Calculated properties

cubic Sc3Sn (Pm-3m, No. 221)
functional: HSEsol
density of states within about 0.2 eV of the Fermi energy: 1.691 states/eV per atom
mean Fermi speed: 2.532 10⁵ m/s
G_Hill: 13.65 GPa
E_Hill: 38.59 GPa
single-crystal elastic constant C11: 74.98 GPa
single-crystal elastic constant C12: 74.19 GPa

cubic CrCo2Sn (Fm-3m, No. 225), keeping the CrRh2Sn lattice
functional: vdW-DF-cx
density of states within about 0.2 eV of the Fermi energy: 0.833 states/eV per atom
mean Fermi speed: 1.778 10⁵ m/s
spin polarization ratio near the Fermi energy: 77.32 %
largest local magnetic moment (spin contribution): 2.498 μ_B

Sr2SnGeP4 (I-4)
functional: DFT (r2SCAN)
remark: doubtful: the cell is unstable against strain in DFT
single-crystal elastic constant C11: 118.7 GPa
single-crystal elastic constant C12: 46.61 GPa
single-crystal elastic constant C13: 32.87 GPa
single-crystal elastic constant C33: 41.69 GPa
single-crystal elastic constant C44: 17.39 GPa

trigonal Ir2Ga2Ge (P-3m1, No. 164)
functional: MACE-MPA-0 (machine-learned potential)
remark: doubtful: it relaxed to a cell whose proportions differ from the given one's by over 8%
bulk modulus K: 172 GPa

orthorhombic CBrN (Pmmn, No. 59)
functional: PBEsol+D3(BJ)
calculated electronic band gap: 4.94 eV

cubic C4H12Br4FeP (F-43m, No. 216), external pressure of 1.5 GPa
functional: GW (G0W0@r2SCAN)
calculated electronic band gap: 4.14 eV

tetragonal Rb2MnBr4 (I4/mmm, No. 139), keeping the Rb2MnCl4 lattice
functional: DFT-PBEsol
total magnetic moment per atom: 0.70 μB/atom

InGa5BSb7 (R3m)
functional: hybrid DFT (HSE06)
calculated electronic band gap: 0.00 eV